Calculated properties

1. K4Cu2AsSb in Amm2, neutral K vacancy (site 2 of 2), 32-atom cell: HSE06 (remark: doubtful) net spin moment of the cell 0.249 μB, largest spin moment on one atom 0.030 μB
2. scheelite-type LuO₄V, substitutional dysprosium on the lutetium site (Dy_{Lu}), Dy doping level: 12.5%: PBEsol net spin moment of the cell 5 μB, largest spin moment on one atom 4.873 μB